Simulation summary

- copper tin antimonide (CuSn2Sb) (space group R3m): optB88-vdW (remark: doubtful) Fermi-surface average of vF 8.319 10⁵ m/s
- Ti2MoNi (space group P4/mmm): HSE (remark: doubtful) Fermi-surface average of vF 4.139 10⁵ m/s
- ordered ScTe0.5S0.5 (space group R3m), -2% biaxial strain parallel to (11-20): r²SCAN Fermi-surface average of vF 2.702 10⁵ m/s, strain energy 9.832 meV per atom, mean in-plane normal stress in the tension-positive convention -3.803 GPa
- intermetallic LaSc2Zn (space group P4/mmm): optB88-vdW (remark: doubtful) Fermi-surface average of vF 2.568 10⁵ m/s
- Au2SbTe (space group P-6m2), using the Cu2SbTe cell parameters: HSE (remark: doubtful) Fermi-surface average of vF 11.77 10⁵ m/s
- intermetallic SrLaYAg (space group P4mm), using the CaLaYAg cell parameters: WC (remark: doubtful) Fermi-surface average of vF 3.079 10⁵ m/s
- intermetallic AuPd (space group I41/amd): LDA (VWN) (remark: doubtful) Fermi-surface average of vF 2.998 10⁵ m/s
- La2YGa (space group P4/mmm): WC Fermi-surface average of vF 2.899 10⁵ m/s
- B2 AlIr (space group Pm-3m), +1.5% biaxial strain parallel to (110): r²SCAN (remark: doubtful) Fermi-surface average of vF 3.636 10⁵ m/s
- intermetallic LaNi2Ga (space group R-3m), using the LaNi2Si cell parameters: r²SCAN Fermi-surface average of vF 4.334 10⁵ m/s, direction-averaged Drude plasma frequency 5.134 eV, basal-plane Drude plasma energy ħω_p 5.629 eV, intraband plasma energy for polarisation parallel to the c axis 3.964 eV, directionally averaged resistivity–mean free path product 9.804 10⁻¹⁶ Ω m², in-plane ρλ product 8.323 10⁻¹⁶ Ω m²
- L12 Pd3Pt, (001) plane strained biaxially by -3%, remaining dimensions unchanged: r²SCAN (remark: doubtful) Fermi-surface average of vF 2.814 10⁵ m/s
- intermetallic ScAgZnAl (space group F-43m): GGA-PBEsol Fermi-surface average of vF 7.931 10⁵ m/s, modulus of rigidity (Hill average) 37.67 GPa, Hill-averaged Young's modulus 100.5 GPa, elastic tensor component C11 124.1 GPa, elastic tensor component C12 88.87 GPa, elastic tensor component C44 62.28 GPa